Simulation summary

monoclinic CaTiAs2O8 in C2/m was studied in sX-LDA, where its calculated lowest direct bandgap equals 3.889 eV.

tetragonal Ti2Cu3 in P4/nmm (under +3.38% shear between [100] and [001]) was studied in HSE06, where its DOS near E_F (about ±0.2 eV) equals 0.287 states/eV per atom, its spin polarization ratio near the Fermi energy equals -0.93 %, its largest on-site spin moment equals 0.475 μB, its elastic strain energy equals 4.151 meV atom⁻¹ and its shear stress equals 2.813 GPa.

rhombohedral La2Sb2Te3 in R-3m was studied in LDA, where its volume per atom equals 31.5 Å³/atom.

Within PBEsol, trigonal PdAu3Sn6 in P3m1 is found to have an E_f of -0.26 eV/atom.